Ge9 Sn1 [Cm], boron at the germanium position (site 4 of 5), 1 in 27 by HSE → electronic density of states near the Fermi level (within about 0.4 eV) 0.114 states/eV per atom
Al2 Cu2 Ir1 Pd1 Ti2 [P-4m2], gold at the palladium position, 1 in 4 by r²SCAN → substitution energy E$_{sub}$ 0.56 eV
Ta2Fe3Co, (10-10) film, about 12 Å thick (on the ordered crystal's own axes), with Mo for the outermost Fe by PBEsol+DMFT → maximum PM-phase persistent d-shell moment 0.951 μ_B, highest instantaneous on-site magnetic moment of the d electrons 2.038 μ_B, ratio of the quasiparticle effective mass to the band mass 1.807
Ni7 Pd1 (11-20) surface [R-3m], 6.3 Å film by optPBE-vdW → electronic density of states near the Fermi level (within about 0.2 eV) 1.706 states/eV per atom, electron spin polarization in an energy window around E$_{F}$ -76.09 %, max. atomic spin moment m$_{s}$ 0.784 μ_B
SrIn2I4 [C2/m], Te substituting for I (3-fold site), 1 in 20 by RS-DDH → computed largest energy gap near the Fermi level 1.825 eV, net spin magnetic moment per cell 1 μ_B, max. atomic spin moment m$_{s}$ 0.228 μ_B
Ag2 O4 Si1 Zn1 [Pc], cadmium at the zinc position, 1 in 4 by SevenNet-l3i5 (machine-learned potential) → substitution energy E$_{sub}$ 0.87 eV
At1 H4 N1 (110) surface [P-43m], 15.4 Å film by HISS → computed band gap 3.54 eV
Ge3 Ni1 Sr1 [I4mm] by TM → electronic density of states near the Fermi level (within about 0.2 eV) 0.341 states/eV per atom
Hf3 N4 V1 [R-3m], tungsten at the hafnium position (site 1 of 3), 5.56% W by r2SCAN+rVV10 → electronic density of states near the Fermi level (within about 0.4 eV) 0.385 states/eV per atom
Li2 S4 Sb1 Sc1 [P2/m] by LDA (VWN) → hole eff. mass (directional harmonic avg.) 0.280 mₑ
La1 Si3 Ta1 (11-20) surface [P6$_{3}$/mmc], 6.2 Å film by GGA-PBEsol → surface energy σ 1.78 J m⁻²
C1 Si9 [I-4], neutral fluorine interstitial defect, 30-atom cell, Si-rich by mBEEF (remark: doubtful: it includes the strain energy of another functional's geometry) → defect formation energy -1.45 eV